Within PBE+D3(BJ), a sheet of 1T-VTe2 [P-3m1] (1 layer) is found to have a calculated band gap of 0.00 eV.
the FePd (11-20) surface [R-3m] (4.0 Å thick film) was studied in PBE, where its net moment equals 1.68 μB/atom.
A Sn-on-Si substitution (SnSi) in orthorhombic TiNiSi [Pnma] (site fraction 1/8) was studied in PBE, where its density of states within about 0.4 eV of the Fermi level equals 0.569 states/eV per atom.
A neutral O monovacancy (VO) (site 4 of 6) in ordered Hf0.25Zr0.75O2 [Amm2] (24-atom host supercell) was studied in HSE06@PBE, where its calculated widest gap near the Fermi level equals 3.742 eV and its calculated gap between filled and empty levels equals 2.127 eV.
A sheet of ZrSSe [P3m1] (1 layer) was studied in PBE+D3(BJ), where its electron affinity equals 5.18 eV.
the Ga2AlN3 (010) surface [Immm] (6.2 Å thick film) was studied in PBEsol, where its electron affinity equals 4.16 eV.
Within r2SCAN, a neutral Zn vacancy (next to 4 S) in BeZn2S2Te [Imm2] (30-atom cell, from the pure elements) (remark: doubtful: it includes the strain energy of another functional's geometry) is found to have a defect formation energy of 3.17 eV.
Within PBEsol, the (100) surface of MnCoSi [Pnma] (8.4 Å film) is found to have a mean distance to the nearest neighbour of 2.283 Å, a distance between the film's outermost nuclei of 7.737 Å and a shortest distance between two atoms of 2.167 Å.
GeHf2N4 [Pm] was studied in PBEsol, where its density equals 7.661 g/cm³, its mean distance to the nearest neighbour equals 1.947 Å, its lattice constant a equals 8.299 Å, its lattice constant b equals 3.370 Å, its lattice constant c equals 8.313 Å and its β of the conventional cell equals 115.1 °.
Within rVV10, ScSnGeSbS5 [P3m1] is found to have a volume of 23.2 Å³/atom.
BaMg4Si3 [P4/mmm] was studied in r2SCAN, where its density of states within about 0.4 eV of the Fermi level equals 0.128 states/eV per atom.
Within PBEsol, ThCr2Si2-type BaPd2As2 [I4/mmm] is found to have a density of states within about 0.4 eV of the Fermi level of 0.474 states/eV per atom.
Within HSE03, a (0001) film of Sc2O3 (about 7 Å thick) is found to have a calculated smallest direct gap of 6.516 eV.
Within HSE06@PBE, the thortveitite-type In2Ge2O7 (110) surface [C2/m] (16.0 Å thick film) is found to have an electron affinity of 5.62 eV.
Within PBE, the (11-20) surface of WC-type NbN [P-6m2] (4.4 Å film) is found to have a density of states within about 0.2 eV of the Fermi level of 0.883 states/eV per atom.
Within HSE06@PBE, the AlBP2 (11-20) surface [P3m1] (7.0 Å thick film) is found to have a calculated smallest direct gap of 1.925 eV.
A neutral Sb monovacancy (VSb) (site 2 of 2) in In3AsSb2 [P3m1] (24-site supercell, all Δμ = 0 relative to the elemental phases) was studied in PBEsol, where its defect formation energy equals 2.05 eV.
ordered Na0.25Li0.75NbN2 [R-3m] was studied in MACE-MPA-0 (machine-learned potential) (remark: doubtful: the cell and its end members may not have kept one structure), where its energy of mixing from NaNbN2 and LiNbN2 in the R-3m structure equals 17.45 meV/atom.
Within PBEsol, the (110) surface of AgCuAl2 [P4mm] (8.0 Å film) (remark: doubtful: it includes the strain energy of another functional's geometry) is found to have a surface energy of 1.16 J/m2.
the PdSn4 (110) surface [Ccce] (8.4 Å thick film) was studied in r2SCAN, where its surface energy equals 0.51 J/m2.
the Ga2CO (11-20) surface [P3m1] (9.9 Å thick film) was studied in PBEsol, where its calculated band gap equals 0.00 eV.
the Nb2CN (010) surface [Pmmn] (6.6 Å thick film) was studied in PBEsol, where its surface energy equals 1.63 J/m2.
A 2D form of HfSeTe [Cm] (2L) was studied in PBE+D3(BJ), where its mean distance to the nearest neighbour equals 2.732 Å, its height between the outermost atoms equals 10.15 Å and its mean spacing of the layers equals 6.438 Å.
Within PBE, a Cl-on-P substitution (ClP) in Mo4BCP2 [P-3m1] (site fraction 1/8) is found to have a density of states within about 0.4 eV of the Fermi level of 0.631 states/eV per atom.